formula  space group  system  functional  remark  result
hexagonal close-packed Os  -  +2% uniaxial strain parallel to [11-20]  PET-OMat-S (machine-learned potential)  -  wavenumber of the lowest-lying optical phonon at the Brillouin zone centre (negative if imaginary) 160.1 cm⁻¹
delafossite LuAgO2  -  +1.5% strain along the [11-20] axis, no transverse cell relaxation  DFT (PBEsol)  -  mean nearest-neighbour distance 2.092 Å; shortest Lu nearest-neighbour distance 2.225 Å; longest Lu–X distance (X = first-shell neighbor) 2.235 Å
ordered W0.5Mo0.5STe  P-6m2, no. 187  -  DFT-LDA  doubtful  elastic modulus C44 24.94 GPa; Poisson's ratio (Voigt–Reuss–Hill average) 0.288
ZrTi3O8  Cm  +3% biaxial strain in the (010) plane  vdW-DF-C09  -  conduction-band effective mass 0.79 m0
Co3 Fe4 Ni1  Im-3m, no. 229  +2% strain along the [111] axis, no transverse cell relaxation  DFT (PBE)  -  mean density of states in a window of roughly ±0.2 eV centred on EF 1.059 states/eV per atom; spin polarization around the Fermi energy -71.81 %; highest spin moment of any atom 2.781 μB; strain energy Es 4.223 meV atom⁻¹; stress along the uniaxial loading direction (positive for tension) 6.095 GPa
Ba1 Hf1 O2  R3m, no. 160  -  DFT (PBE)  doubtful: it includes the strain energy of another functional's geometry  heat of formation -2.32 eV/atom
W5Si3  I4/mcm  +2% uniaxial strain along [001]  DFT (PBE)  -  mean density of states in a window of roughly ±0.4 eV centred on EF 0.576 states/eV per atom
ordered GaSe0.5S0.5  P-6m2, no. 187  (0001) in-plane biaxial strain of -0.5%  PET-OMat-S+D3(BJ) (machine-learned potential)  -  wavenumber of the lowest-lying optical phonon at the Brillouin zone centre (negative if imaginary) 20.63 cm⁻¹